Simulation summary

a-InGaZnO₄ at a low density of 5.53 g/cm³, O atom (bonded to 1 In and 2 Zn; 3.33 Å from the defect) at interstitial H (charge -1; as H on metal; nearest metals Ga at 1.7 Å, Zn at 1.8 Å, Zn at 2.1 Å, Zn at 3.3 Å and Ga at 3.7 Å)
functional: DFT-r2SCAN
remark: not checked against measurements; a learned potential made the glass; usually not the lowest form at this charge; includes a lasting rearrangement of the glass; without the cell's charged background, about 0.2 eV higher per unit of positive charge; with the core hole its sign may differ
initial-state O 1s core-level binding energy shift relative to the O average in the defect-free film: -0.40 eV
O 1s binding energy shift in the initial-state approximation, relative to the same atom without the defect: -0.01 eV